First-principles data

B3LYP-D4/C-PCM run on the third transition state in the aqueous cleavage of the Hf-N bond of HfF3-NH2 (a cluster model of the oxidised surface of a nitride of Hf) by H2O2 (keeping its O-O bond), 3 further explicit waters, etchant at 1 mol/L, a path on which the metal first binds the new group; at this point: Hf-N breaks and H transfer finished: Hf–N distance to the leaving group = 2.891 angstrom, magnitude of the imaginary vibrational frequency = 189 cm-1
B3LYP-D4/C-PCM run on HfF3–NHHf(OH)3 in aqueous solution, before any attack on the bond shown by the dash finished: Hf–N distance to the leaving group = 2.016 angstrom